Crystal & Space group & Functional & Result \\
\hline
Sb2SeBr & R-3m & r²SCAN+rVV10 & density-of-states mass of conduction electrons 0.22 m₀; electron effective density of states (Nc) at 300 K 2.6e+18 cm^-3; energy difference between the first and second conduction bands 0.41 eV; hole effective mass 0.40 m₀; density of states effective mass of holes 1.2 m₀; effective valence band density of states (300 K) 3.2e+19 cm^-3 \\
Ga6PtNi & C2/m & DFT (r2SCAN) & atomic volume 17 Å³ per atom \\
Al7Ga4La3 & C2/m & DFT (r2SCAN) & gallium 4p occupation number per atom 2.2; EF-referenced center of mass of the occupied Ga 4p partial DOS -3.29 eV; aluminum 3p occupation number per atom 1.9; EF-referenced center of mass of the occupied Al 3p partial DOS -3.55 eV \\
C7H14BrNO & P-1 & r²SCAN+rVV10 & VB1–VB2 splitting 0.00 eV \\
SrICl & P2_1/m & r²SCAN + SOC & valence-band spin splitting Δv 0.00 meV; VB spin-splitting coefficient α 0.00 eV Å; energy separation of the spin-split conduction bands 0.00 meV; conduction band spin splitting parameter αc 0.00 eV Å \\
GaZn3Ir2Ca2 & Cm & DFT (r2SCAN) & mean atoms-in-molecules (AIM) charge on Ca 1.39 e; mean atoms-in-molecules (AIM) charge on Ir -1.49 e; mean atoms-in-molecules (AIM) charge on Zn 0.03 e; mean atoms-in-molecules (AIM) charge on Ga 0.10 e \\
TaPt9Sn2 & P4/mmm & DFT (r2SCAN) & ρ × λ (worst axis) 39.5 ×10⁻¹⁶ Ω m² \\
AlCu2Mg2 & Immm & DFT (r2SCAN) & minimum copper–aluminum bond distance d_min 2.44 angstrom; minimum magnesium–copper bond distance d_min 2.72 angstrom \\